Simulation summary

| Compound | Space group | Case | Method | Remark | Result |
|---|---|---|---|---|---|
| Al10Co4IrNi3Pt2 | Cm | - | MACE-MPA-0 (machine-learned potential) | - | Debye temperature (elastic) 400.5 K |
| Ba3Fe2O9Ru | P-3m1 | Os_Fe center, 1 out of 4 | r²SCAN+rVV10 | - | substitution energy E_sub 0.6 eV |
| Mn2CoNi | C2/m | - | DFT (PBEsol) | - | mean interatomic distance between cobalt and its 12 nearest neighbouring atoms 2.428 Å; mean interatomic distance between nickel and its 12 nearest neighbouring atoms 2.434 Å |
| Ir3Ti | P6_3/mmc | (10-11) facet, 9.6 Å thick film | DFT-LDA | doubtful: it includes the strain energy of another functional's geometry | specific surface energy 3.7 J m⁻² |
| OP3S4Sc8 | R-3m | Se_P center, 1 out of 6 | r2SCAN meta-GGA | - | substitution energy E_sub 0.1 eV |
| La2Zr2O7 | Fd-3m | P substituting for O (next to 4 La), 1 in 28 | r2SCAN meta-GGA | - | substitution energy E_sub 9.7 eV |
| Ir5ScTi4 | P4/mmm | - | DFT (PBEsol) | - | elastic constant C33 344.8 GPa; elastic constant C44 84.46 GPa; Hill-averaged Poisson ratio 0.325; aggregate compressional wave velocity V_P 5.115 km/s; speed of sound (shear waves, polycrystal) 2.604 km/s; Debye temperature (elastic) 352.6 K |
| Pd3W | Pmmn | (1 0 0) facet, 4.5 Å thick film | HSE06 hybrid DFT | - | electronic DOS in a window of about ±0.2 eV centered on the Fermi energy 0.520 states/eV per atom |
| Cd3MgO6Zn2 | Pm | Fe_Zn center (site 1 of 2), 1 out of 4 | r2SCAN meta-GGA | doubtful: the moment doesn't fit the electron count, so bands are partly filled on this k-mesh | total magnetization of the cell 4.875 μ_B; largest on-site spin moment 3.774 μ_B |
| Al3As4Ga2Sb | Imm2 | neutral V_Al center (site 1 of 3), 30-atom host supercell | HSE06 hybrid DFT | - | theoretical widest gap in the density of states around E_F 1.097 eV; theoretical highest occupied to lowest unoccupied eigenvalue gap 0.000 eV |
| Ag2CaS2 | P-3m1 | - | SevenNet-0 (machine-learned potential) | - | elastic constant C44 23.55 GPa; Hill-averaged Poisson ratio 0.351; aggregate compressional wave velocity V_P 4.053 km/s; speed of sound (shear waves, polycrystal) 1.944 km/s; Debye temperature (elastic) 235.1 K |
| ZnS | P3m1 | Ge substituting for Zn (site 2 of 8), 12.5% Ge | HSE06 hybrid DFT | doubtful: the cells may differ in a second way, such as a distortion that only some of them made, so their differences needn't come from the stated change | average bond length at the dopant site (4 nearest neighbors) 2.690 Å; relative change in volume per atom 1.383 % |
| Ni3Pt2Sn4 | P3m1 | (11-20) facet, 8.3 Å thick film | vdW-DF3-opt2 | doubtful: it includes the strain energy of another functional's geometry | specific surface energy 1.3 J m⁻² |
| CdMg6O8Zn | Cmmm | neutral V_O center (next to 5 Mg and 1 Zn), 32-atom host supercell | TASK | - | theoretical widest gap in the density of states around E_F 2.699 eV; theoretical highest occupied to lowest unoccupied eigenvalue gap 2.699 eV |
| C2UV | Pnma | (1 0 0) facet, 13.8 Å thick film | DFT (PBEsol) | - | electron work function 3.5 eV |
| CdSeTe4Zn4 | Imm2 | - | Stillinger-Weber (force field) | without LO-TO splitting | highest optical phonon frequency at Γ 300 1/cm |
| B4PAsSb2 | I-42m | neutral B vacancy, 32-atom cell | MS0 | doubtful: the moment doesn't fit the electron count, so bands are partly filled on this k-mesh | total magnetization of the cell 0.725 μ_B; largest on-site spin moment 0.068 μ_B |
| Cl2PRh | P3m1 | two-dimensional (2D) nanosheet, 2 ML | HSE06+BSE | - | binding energy E_b of the lowest-energy direct exciton 0.388 eV; photon energy of the first optically allowed exciton resonance 2.443 eV |
| Ag3Au8In2 | Cmmm | - | DFT (PBEsol) | - | compression modulus 116 GPa |
| CoGaRuSi | F-43m | neutral Ga_Co center, 32-atom host supercell, chemical potentials taken from the elemental phases | mBEEF | doubtful: it includes the strain energy of another functional's geometry | defect formation enthalpy ΔH_f 3.1 eV |
| RbO4I | I41/a | (001) surface, 6.5 Å film | SCAN | - | conduction band minimum below the vacuum level 4.5 eV |
| Ag3Au | Cmcm | (0 0 1) facet, 7.1 Å thick film | PET-OMat-S (machine-learned potential) | - | specific surface energy 0.7 J m⁻² |
| AuNiSn4 | P2_1/c | - | DFT (PBEsol) | without LO-TO splitting | highest optical phonon frequency at Γ 259 1/cm |
| Ta2NbMo13 | P4/mmm | - | r2SCAN meta-GGA | - | Debye temperature (elastic) 434.3 K |
| ordered Cd0.75Zn0.25Se | P-43m | In_Zn center, 1 out of 4 | HSE06 hybrid DFT | doubtful: it includes the strain energy of another functional's geometry | substitution energy E_sub 1.3 eV |
| Au2Nb3 | I4/mmm | vanadium substituting for Nb (next to 2 Au and 12 Nb), 1 out of 15 | MS2 | doubtful: it includes the strain energy of another functional's geometry | substitution energy E_sub 0.2 eV |
| HfZrS3Te | P-3m1 | Br substituting for S (site 3 of 3), 1 in 18 | MS0 | - | electronic DOS in a window of about ±0.4 eV centered on the Fermi energy 0.277 states/eV per atom |
| TiPt3Te8 | P-3m1 | neutral Ti-on-Pt antisite (site 1 of 2), 36-atom cell, from the pure elements | optB86b-vdW | doubtful: it includes the strain energy of another functional's geometry | defect formation enthalpy ΔH_f -0.2 eV |
| B2C2HfSr | P-3m1 | - | r2SCAN meta-GGA | - | average volume per atom 10 A^3/atom |
| Mg2Au4CuSn | R-3m | - | r2SCAN meta-GGA | - | electronic DOS in a window of about ±0.4 eV centered on the Fermi energy 0.275 states/eV per atom |
| H2O5SeV | P-1 | - | mTASK | - | largest on-site spin moment 1.287 μ_B |
| YbBr2 | Pbcn | La substituting for Yb, 1 in 8 | r2SCAN meta-GGA | doubtful: a missing or small moment may come from starting with too little spin, or none | substitution energy E_sub 1.4 eV |